Simulation summary

| crystal | space group | case | functional | remark | result |
|---|---|---|---|---|---|
| L12 Ag3Mg | - | - | WC | doubtful | average Fermi velocity 12.06 10⁵ m/s |
| L12 Ni3Ge | - | - | DFT (PBE) | - | average Fermi velocity 1.647 10⁵ m/s |
| hcp In | P6_3/mmc, No. 194 | starting from hexagonal close packing | DFT (PBEsol) | doubtful | average Fermi velocity 13.58 10⁵ m/s |
| GdBi | Fm-3m, No. 225 | (111) in-plane biaxial strain of +1.6%, no out-of-plane cell relaxation | DFT-LDA | - | average Fermi velocity 7.001 10⁵ m/s; maximum site-projected spin moment 7.054 Bohr magnetons |
| SnTe | Fm-3m | on the lattice of GeTe | DFT (PBEsol) | - | average Fermi velocity 6.638 10⁵ m/s |
| simple cubic Sn | - | pressure: 0.5 GPa | DFT (PBE) | doubtful | average Fermi velocity 13.07 10⁵ m/s |
| AuIn | Pm-3m | - | DFT (PBEsol) | doubtful | average Fermi velocity 10.01 10⁵ m/s |
| NbIr | Pmma, No. 51 | at the lattice parameters of WIr | DFT (PBEsol) | doubtful | average Fermi velocity 4.429 10⁵ m/s |
| NiCu | P-6m2 | - | DFT (PBEsol) | doubtful | average Fermi velocity 3.914 10⁵ m/s |
| MoC | P6_3/mmc, No. 194 | - | RPBE | doubtful | average Fermi velocity 3.531 10⁵ m/s |
| Mo2Ni | Fm-3m, No. 225 | - | DFT (PBEsol) | doubtful | average Fermi velocity 3.598 10⁵ m/s |
| CoNiSnSi | P4mm, No. 99 | (001) in-plane biaxial strain of -0.5% | PBEsol+SOC | - | average Fermi velocity 3.498 10⁵ m/s |